With DFT-r2SCAN, we obtain for MgRh2Ir (#65) an unscreened Drude plasma frequency ħω_p of 6.78 eV, a lowest unscreened intraband plasma energy over electric-field directions of 5.91 eV, a lowest bulk plasmon energy of 12.94 eV, a localized surface plasmon resonance quality factor −ε1/ε2 at 633 nm of 0.95, a solar absorptance of an opaque sample of 24 % and a daylight transmission at 10 nm thickness of 19 %.